Simulation summary

rSCAN gives Cd4ZnHgS6 (Cm, No. 8) (remark: doubtful: it includes the strain energy of another functional's geometry) a mixing enthalpy with respect to Imm2 Cd2HgS3 and Imm2 Cd2ZnS3 of 2.11 meV atom⁻¹.